Fm-3m Li2O(111) on Pnma LaInO3(110); r2SCAN+rVV10; W_sep 0.848 J m-2; shortest film–substrate distance 1.82 Å; dipole potential step across the interface -0.563 eV
Mo2GaC(0001) [P6_3/mmc]/Mo2B(101) [I4/mcm]; r2SCAN+rVV10; W_sep 5.33 J m-2; shortest film–substrate distance 2.30 Å; contact potential difference 0.558 eV
Zr3AlN(010) [Cmcm]/Cu3Au(110) [Pm-3m]; r2SCAN+rVV10; W_sep 3.84 J m-2; shortest film–substrate distance 2.56 Å; contact potential difference -0.765 eV
ErAs(100) [Fm-3m]/Cu(100) [Fm-3m], coincidence cell 2; r2SCAN+rVV10; W_sep 1.86 J m-2; shortest film–substrate distance 2.42 Å; contact potential difference -0.533 eV
Pnma BaCu2Se2(001) on F-43m CdTe(110); r2SCAN+rVV10; W_sep 0.605 J m-2; shortest film–substrate distance 2.47 Å; dipole potential step across the interface 0.286 eV
Fm-3m NaCl(100) on P63/mmc MoSe2(0001); r2SCAN+rVV10; W_sep 0.239 J m-2; shortest film–substrate distance 3.62 Å; dipole potential step across the interface -0.0780 eV
F-43m ZnS(110) on P2/c GdTaO4(010); r2SCAN+rVV10; W_sep 0.579 J m-2; shortest film–substrate distance 2.06 Å; dipole potential step across the interface 0.600 eV
CuGaSe2(101) [I-42d]/Sr2NI(0001) [R-3m]; r2SCAN+rVV10; W_sep 0.315 J m-2; shortest film–substrate distance 2.61 Å; dipole potential step across the interface 0.246 eV